PET-OMat-S (machine-learned potential) run on ordered PbS₀.₇₅Se₀.₂₅ (space group Pmmm) finished: formation energy = -0.55 eV/atom
DFT-PBEsol run on NbRb₂Cl₃F (space group Immm) finished: formation energy = -1.66 eV/atom